Calculated properties

Crystal & Theory & Valence band offset of RuTe$_{2}$ with respect to Cu$_{3}$NbS$_{4}$ [eV] & Conduction band offset of RuTe$_{2}$ with respect to Cu$_{3}$NbS$_{4}$ [eV] \\
\hline
cubic RuTe$_{2}$ (110) deposited on cubic Cu$_{3}$NbS$_{4}$ (110) & r2SCAN+rVV10 with HSE06 band edges & 0.230 & -1.65 \\